First-principles data

zincblende gallium arsenide (F-43m, no. 216), Ga_As–Te_As center, global-minimum configuration found for each charge state; HSE06; Ω_rel for q = -1 with E_F at the valence-band maximum: 18.3 Å³; relaxation volume of the defect with charge -1, electron chemical potential at the CBM: -0.5 Å³; min. slope of formation energy vs. (001) biaxial tensile strain across orientational variants of the defect, q = -1, E_F = VBM: -96 meV/%; maximum dE_f/dε over defect orientations for biaxial tensile strain in the (001) plane, q = -1, E_F at the VBM: -91 meV/%; rate of change of the formation energy with uniaxial-stress tensile strain along [110], q = -1, Fermi energy at the valence band edge, lowest value over orientations: -47 meV/%; strain coefficient of the formation energy (tension positive) for uniaxial loading along [110] with free lateral relaxation, most positive over orientations, charge -1, Fermi level at E_V: -43 meV/%
the reaction Ru(dmbd)(CO)3* → Ru(CO)3* + dmbd* on Ru(10-15), dmbd: 2,3-dimethylbutadiene; rev-vdW-DF2 (remark: this method missed its lab check; it probably has a faster way to split; DFT didn't follow the whole path); intrinsic activation energy of the surface step, from the adsorbed reactant: 0.56 eV; transition-state energy relative to the gas-phase reactant: -4.29 eV
O at an interstitial site in amorphous In-Ga-Zn oxide (In:Ga:Zn = 3:1:1 at. ratio), site hosting a peroxo group at defect charge 0, one O having Zn and In neighbors at 1.99 and 2.18 Å respectively, its partner three In at 2.15, 2.24 and 2.64 Å; HISS (remark: a learned potential made the glass; not checked against measurements, and a related check on crystals missed; a single hole may be bound too weakly; one site in one model; includes a lasting rearrangement of the glass); double acceptor level (-1/-2) below E_c: 1.48 eV; double acceptor level (-1/-2) above E_v: 1.60 eV
α-cristobalite SiO2(101) slab bearing 4.9 single silanols (≡Si-OH) per square nanometer of surface, band of the C-H stretch of CH bonded to two C and O (2 modes per cell) at the reacting site after the step O-SiMe3* + [AlMe2(OiPr)]2 → O-Al2Me3(OiPr)2* + SiMe4 (earlier: SiMe3(NMe2) binds at O-H and loses NMe2 as HNMe2), supercell cross-section 1.6 nm²; rev-vdW-DF2 (remark: such values missed their lab check in r2SCAN+rVV10; the product may have lower forms); intensity-weighted centroid of the harmonic frequencies: 2939 cm⁻¹
the transition state of the gas-phase reaction WCl5 + SiH3OH → W(OSiH3)Cl4 + HCl, doublet path; second reactant: a molecular model of a lone silanol, in its smallest model; surface modeled: silica; ωB97X-D3(BJ); d(H–Cl) of the forming bond: 1.48 angstrom; forming-bond H-Cl Mayer BO: 0.61
zincblende indium phosphide, Si_In–v_P center, global-minimum configuration found for each charge state; r2SCAN (remark: the pair may not be bound); double donor level (+2/+1) above E_v: 0.28 eV; pressure coefficient of ε(+2/+1) − E_V: -118 meV/GPa; pressure coefficient of the (+2/+1) transition level relative to the conduction band, as depth below the CBM: 204 meV/GPa
bare β-Ga2O3 (010) surface, C atom (in C2H5; bonded to 2 H and C, and to Ga of the surface) of reacted AlEt3 (split into C4H10Al (on Ga and O) and C2H5 (on Ga)), adsorption density 0.73 nm⁻²; r2SCAN on r2SCAN+rVV10 geometries (remark: the surface is metastable, as it has a lower form; other products may be lower); net Bader charge of the carbon atom in the ground state: -0.35 e; net Bader charge of the core-ionized carbon atom, core-hole charge included: -1.19 e; Bader electrons gained by the adsorbate upon core-hole creation (overestimates the charge transfer): 0.41
corundum (alumina), As_Al, spin-polarized, total moment 1 μB at charge state -1 and 0 μB at charge state -2; HISS (remark: such values missed their lab check); PL band width W(0 K) for electron capture by the -1 state: 0.65 eV; photoluminescence linewidth at 0 K for recombination of a valence-band hole with the defect in charge state -2: 0.70 eV
the gas-phase abstraction Ni(tmeda)Cl2 + NH2 → Ni(CH3N(CH2)CH2CH2N(CH3)CH3)Cl2 + NH3, tmeda: tetramethylethylenediamine; ωB97X-D3(BJ); R_C–H (reacting bond in reactant 1): 1.10 angstrom; Mayer bond order of the first reactant's reacting carbon–hydrogen bond: 0.94; q(Ni) (Hirshfeld, reactant 1): 0.28 e; q_Hirshfeld(C) at the reaction site in the first reactant: -0.06 e
monoclinic hafnium oxide, S_O–v_O center, O sites with 3 Hf ligands, mean bond length 2.08 Å, and 3 Hf ligands, mean bond length 2.08 Å, net spin moment 1 μB when the charge is +1 and 0 μB when it is 0, metastable geometry at charge 0; HSE06 (remark: such values missed their lab check); lattice relaxation energy in charge state +1, starting from the relaxed structure of charge state 0: 0.93 eV; Huang–Rhys factor S for relaxation in charge state +1 from the geometry of charge state 0: 33; 1D effective phonon energy ħΩ, charge +1, +1/0 CCD: 22 meV; lattice relaxation energy in charge state 0, starting from the relaxed structure of charge state +1: 0.85 eV; Huang–Rhys factor S for relaxation in charge state 0 from the geometry of charge state +1: 30; 1D effective phonon energy ħΩ, charge 0, +1/0 CCD: 21 meV
an O vacancy near the interface of orthorhombic HfO2(100) on amorphous SiO2, 4.5 Å into the orthorhombic HfO2 from interface 1, at a site bonded to 3 Hf; TASK (remark: one site in one model; shallow levels aren't counted; a nearby site is lower; a lower state of another sort isn't counted); stable charge state with the Fermi level at the VBM of orthorhombic HfO2: 2 e; thermodynamically stable charge state at E_F = E_CBM of orthorhombic HfO2: -2 e
AP-stacked CdI2-type ZnBr2-on-ZrSe2 bilayer in the AbC BaC registry, anion positions in capital letters, lowest plane first, strained to remove the lattice mismatch; HSE06-D3(BJ) on r2SCAN+rVV10 geometries (remark: not checked against measurements; sensitive to the layer spacing, which this method didn't relax); E_tot − E_tot(AbC AcB stacking): 12.66 meV per unit cell
the reaction SiH2Cl2* → SiH2Cl* + Cl* on Co/Si-terminated CoSi(100) precovered with 3.4 CH2CHCH2 per nm², 1.17 nm² cell; optB88-vdW//rev-vdW-DF2 (remark: the same calculation in rev-vdW-DF2 missed its lab check on clean surfaces' barriers; the layer rearranges into a higher form than its reference, and a lower one may exist; an adsorbed state may be short-lived; it may split as it lands; the saddle has no imaginary mode on a rigid slab); intrinsic activation energy of the surface step, from the adsorbed reactant: 0.41 eV
4H-silicon carbide (P6_3mc, no. 186), Mg_Si–N_C center, 4H polytype, charge +1, spin 1, on the hexagonal site of C and the quasi-cubic site of Si, about Cs symmetry, nucleus: Si with 4 C at 1.85 to 1.88 Å, 1.85 Å from the atom with the most spin, mean of 2 alike, the lower in isotropic coupling's size of 2 such; r2SCAN on HSE06 geometries (remark: the isotropic part lacks core polarization); isotropic HFCC of ²⁹Si: 11.1 MHz; axial component b of the ²⁹Si hyperfine tensor (A∥ = a + 2b): -0.52 MHz
pristine Mo(110) slab, band of the bend of CH bonded to two C and Mo (mixed with the bend of CH bonded to two C and two Mo; the 3rd highest in wavenumber of 6 such; 2 modes per cell) at the reacting site after the step aniline → NHPh* + H* (aniline dissociates at a bond to H), supercell cross-section 1.1 nm²; rev-vdW-DF2 (remark: not checked against measurements; the product may have lower forms); I_IR per cell (E ⊥ surface): 0.2 km/mol
a-InZnO (In:Zn = 5:1), O atom (bonded to 4 In; 3.12 Å from the defect) at interstitial H (charge -1; as a hydroxyl; nearest metals Zn at 2.4 Å, In at 2.6 Å, In at 2.9 Å, In at 3.0 Å and In at 3.0 Å); r2SCAN (remark: such values missed their lab check; a learned potential made the glass; the structure isn't a minimum in HSE06; it may ionize in a larger cell; metals trap two of the electrons, and in HSE06 such forms are almost never as stable as charge +1; includes a lasting rearrangement of the glass); ¹⁷O QCC (C_Q): -1.96 MHz; η_Q: 0.34